Computed values

Crystal  Space group  System  Method  Remark  Result
YCuP  P$\bar{6}$m2, #187  -  DFT-r2SCAN  -  electrical resistivity at 300 K 31.9 μΩ-cm
manganese disilicide  P6$_{4}$22, #181  -  MS-PBEl  -  N(E) within ~0.2 eV of E$_{F}$ 0.295 states/eV per atom; electron spin polarization in an energy window around E$_{F}$ 100 %; maximum site-projected spin moment 1.130 μB
LiAgAl$_{2}$Se$_{4}$  I$\bar{4}$2m, #121  -  r2SCAN+rVV10  -  volume per atom 23.4 Å3/atom
PbGe$_{3}$  P$\bar{4}$m2, #115  -  LAK  -  N(E) within ~0.2 eV of E$_{F}$ 0.092 states/eV per atom
ZrNb$_{2}$WP$_{4}$  Pmm2, #25  -  r2SCAN+SOC  -  N(E) within ~0.2 eV of E$_{F}$ 0.366 states/eV per atom
VNb$_{2}$  I4/mmm, #139  -  DFT-PBEsol  -  N(E) within ~0.2 eV of E$_{F}$ 1.552 states/eV per atom; average Fermi velocity 3.986 10⁵ m/s
NbMo$_{2}$C  Cmcm, #63  using the NbV$_{2}$C cell parameters  DFT-r2SCAN  -  average distance from each atom to its closest neighbor 2.236 Å; mean distance d$_{avg}$ of the 5 nearest atoms from the Mo site 2.354 Å
SrCd$_{2}$H$_{6}$  P$\bar{3}$1m, #162  -  DFT-HSE06  -  calculated energy band gap 2.40 eV
ZnCd$_{3}$S$_{4}$  I$\bar{4}$2m, #121  -  DFT-PBEsol  doubtful  static dielectric constant ε$_{0}$ 9.8
Cd$_{2}$Pb$_{2}$SSe$_{3}$  P3m1, #156  -  DFT-r2SCAN  -  volume per atom 32.4 Å3/atom
Si$_{3}$GeN$_{4}$  Pm, #6  -  r2SCAN+D3(BJ)  -  hole effective mass m$_{h}$* harmonically averaged over directions 0.429 m0; highest Γ-point phonon frequency of the simulation cell 996.8 cm⁻¹; enthalpy of mixing ΔH$_{mix}$ from the Pnnm end members SiN and GeN 3.847 meV/atom
Ti$_{3}$WPd$_{2}$  Cmmm, #65  external pressure of 3 GPa  r2SCAN+SOC  -  volume per atom 15.3 Å3/atom
SnPbSi$_{2}$O$_{8}$  P2/m, #10  -  DFT-r2SCAN  without LO-TO splitting  ω$_{max}$(Γ) 887 cm⁻¹
La$_{2}$Br$_{4}$ICl  Amm2, #38  -  DFT-HSE06  -  calculated energy band gap 3.45 eV
La2PtGe3  Imm2  -  DFT (LDA)  doubtful: it includes the strain energy of another functional's geometry  formation energy from the elements -0.94 eV per atom
SrMgZn$_{2}$Ge$_{2}$  P$\bar{3}$m1, #164  (0001) in-plane biaxial strain of -1.6%  r2SCAN+rVV10  -  N(E) within ~0.2 eV of E$_{F}$ 0.113 states/eV per atom; strain-induced change in total energy 5.833 meV/atom; average in-plane normal stress (+ tensile, − compressive) -2.920 GPa
W$_{2}$Mo$_{2}$SiGe$_{7}$  I4mm, #107  -  DFT-PBEsol  -  formation energy from the elements -0.18 eV per atom
Sr$_{2}$H$_{3}$F  Pn$\bar{3}$m, #224  -  DFT-PBEsol  -  m$_{e}$* 0.51 m0
Si$_{7}$C  P$\bar{4}$m2, #115  (110) in-plane biaxial strain of -2.4%  DFT-HSE06  -  volume per atom 16.7 Å3/atom
MgAl$_{2}$HfO$_{6}$  R3, #146  -  SevenNet-l3i5 (machine-learned potential)  without LO-TO splitting  ω$_{max}$(Γ) 680 cm⁻¹
CaTeF6  C2/m  -  DFT-PBEsol  -  formation energy from the elements -2.76 eV per atom
Y2Co2Te  P-6m2  -  DFT-HSE06  doubtful  lowest zone-center optical phonon frequency (negative if imaginary) -289.8 cm⁻¹
Ga$_{2}$Se$_{2}$Te  I4$_{1}$md, #109  -  DFT-PBEsol  -  static dielectric constant ε$_{0}$ 10.1
Co5As  Cmmm  -  DFT-HSE06  doubtful: the cell isn't fully relaxed  volume per atom 12.1 Å3/atom
LuIn$_{6}$GaN$_{8}$  P3m1, #156  -  DFT-PBEsol  -  Voigt–Reuss–Hill shear modulus 53.06 GPa; isotropic Young's modulus in the Voigt–Reuss–Hill (VRH) scheme 141.1 GPa; single-crystal elastic constant C11 215.9 GPa; single-crystal elastic constant C12 105.3 GPa; single-crystal elastic constant C13 93.08 GPa
Zr3HfSi4  Pm  -  DFT-HSE06  -  formation energy from the elements -1.00 eV per atom
Li$_{2}$HfN$_{2}$  P$\bar{3}$m1, #164  -  GW (G0W0 from PBE)  -  calculated energy band gap 2.79 eV
PtTe2  P-3m1  +2.25% shear strain between [1-100] and [11-20]  HSEsol  -  lowest zone-center optical phonon frequency (negative if imaginary) 112.2 cm⁻¹
Ba$_{2}$AuP  Fm$\bar{3}$m, #225  -  PET-MAD-S 1.6 (machine-learned potential)  -  Voigt–Reuss–Hill shear modulus 22.28 GPa; isotropic Young's modulus in the Voigt–Reuss–Hill (VRH) scheme 56.86 GPa; single-crystal elastic constant C11 87.81 GPa; single-crystal elastic constant C12 19.53 GPa; single-crystal elastic constant C44 16.64 GPa; Hill-averaged Poisson ratio 0.276
InGa3AsP3  R3m  -  DFT (LDA)  doubtful: it includes the strain energy of another functional's geometry  formation energy from the elements -0.31 eV per atom
ZrP$_{2}$O$_{6}$F$_{2}$  P$\bar{3}$m1, #164  +3% biaxial strain in (0001), no Poisson relaxation  TASK  -  calculated minimum vertical band gap 5.333 eV
Ge$_{3}$Si$_{5}$  P$\bar{4}$3m, #215  -  DFT-PBEsol  -  formation energy from the elements 0.01 eV per atom